At the r2SCAN meta-GGA level, Li2AgLuCl6 [C2] shows a volume of 22.7 Å³ per atom.